First-principles data

| Crystal | Space group | System | Theory | Remark | Result |
|---|---|---|---|---|---|
| TaGe2 | P6222 | (11-20) surface, 6.6 Å film | r²SCAN | - | specific surface energy 1.57 J/m2 |
| cubic CsN2V | Fd-3m | - | HSE | - | theoretical largest eigenvalue gap in the neighborhood of the Fermi level 1.286 eV; theoretical ε(lowest unoccupied) − ε(highest occupied) 1.286 eV |
| orthorhombic S8TaV2W | Pmm2 | neutral Ta antisite on the vanadium site (site 2 of 2), 24-atom cell | r2SCAN+rVV10 | - | DOS within ~0.4 eV of EF 0.278 states/eV per atom; spin polarisation of the electronic states near the Fermi level -24.09 %; net magnetic moment of the simulation cell (spin only) 5.046 μ_B; max. atomic spin moment ms 1.361 μ_B |
| cubic InIr2Mg | Fm-3m | (1 1 0) facet, 6.7 Å film | optB88-vdW | - | DOS within ~0.2 eV of EF 0.693 states/eV per atom |
| orthorhombic NaP2S6Sc | Fdd2 | I incorporated on the S sublattice (site 2 of 3), 1 in 24 | r²SCAN | - | theoretical largest eigenvalue gap in the neighborhood of the Fermi level 1.202 eV; theoretical ε(lowest unoccupied) − ε(highest occupied) 0.770 eV |
| cubic MoTiV2 | F-43m | Ag incorporated on the Mo sublattice, 25% Ag | r²SCAN | - | DOS within ~0.4 eV of EF 1.308 states/eV per atom |
| tetragonal potassium tetraoxorhenate(VII) | I41/a | neutral missing K atom, 24-atom cell | optB86b-vdW | - | net magnetic moment of the simulation cell (spin only) 1 μ_B; max. atomic spin moment ms 0.115 μ_B |
| orthorhombic Ge2Nb2TiZr | Fmm2 | - | r²SCAN | - | DOS within ~0.4 eV of EF 0.534 states/eV per atom |
| tetragonal O6ScTaZr | P42nm | (1 0 0) facet, 4.8 Å film | HISS+SOC | - | E_vac − E_VBM 9.52 eV |
| MoVS4 | - | sheet | HSE | - | DOS within ~0.4 eV of EF 0.291 states/eV per atom |
| rhombohedral ordered In0.125Ga0.875P | R3m | - | HSE | - | cell parameter a 3.901 angstrom; unit cell dimension c 76.63 angstrom |
| cubic BiCsI6InRb | F-43m | - | r²SCAN | - | average volume per atom 49.5 Å3/atom |
| AuCd-type MoPt | - | (1 1 0) facet, 7.0 Å film | r²SCAN | - | specific surface energy 2.91 J/m2 |
| alpha-sodium monouranate | - | N incorporated on the O sublattice (5-fold site), 3.12% N | GGA-PBEsol | - | net magnetic moment of the simulation cell (spin only) 1 μ_B; max. atomic spin moment ms 0.287 μ_B |
| orthorhombic AlAu2 | Cmc21 | (0 1 0) facet, 8.8 Å film | r²SCAN | - | work function Φ 4.67 eV |
| rhombohedral Ga2In2STe3 | R3m | - | r²SCAN | - | lowest zone-center optical phonon frequency (negative if imaginary) 28.82 cm^-1 |
| Pb3Sn2S2Se3 | R3m | (11-20) surface, 6.3 Å film | GGA-PBEsol | doubtful: the cells may differ in a second way, such as a distortion that only some of them made, so their differences needn't come from the stated change | theoretical bandgap energy 0.33 eV |
| HfTa2Nb2 | - | (0001) film, about 10 Å thick (on the ordered crystal's own axes), with Ti for the outermost Ta | r²SCAN | - | theoretical bandgap energy 0.00 eV |
| trigonal CoGaY | P31m | Hg incorporated on the Ga sublattice, 1 in 9 | GGA-PBEsol | doubtful: the cells may differ in a second way, such as a distortion that only some of them made, so their differences needn't come from the stated change | energy of substitution 0.73 eV |
| CoPtCu3 | Cm | - | EAM (force field) | - | compression modulus 145 GPa |
| monoclinic Fe3Mn2Ni2 | C2/m | (1 0 0) facet, 4.9 Å film | MEAM (force field) | not the ground state | specific surface energy 1.95 J/m2 |
| rhombohedral MgSc2YZn4 | R-3m | (10-10) facet, 4.1 Å film | r²SCAN | - | work function Φ 3.41 eV |
| orthorhombic barium trisulfide | Aea2 | (1 0 0) facet, 10.3 Å film | TASK | - | electron affinity (EA) 2.36 eV |
| RbPS3 | Immm | (110) surface, 10.7 Å film | r2SCAN+D3(BJ) | - | electron affinity (EA) 3.13 eV |